DFT results

* Mg2Cd2O3S in P4/mmm, tetragonal: MACE-MPA-0 (machine-learned potential) bulk modulus K 108 GPa
* VGeSi in Fdd2, orthorhombic: SevenNet-l3i5 (machine-learned potential) bulk modulus K 169 GPa
* HfGeSi in F222, orthorhombic: PET-OMat-S (machine-learned potential) bulk modulus K 124 GPa
* LiSbTe2 in R-3m: PBE+D3 bulk modulus K 37 GPa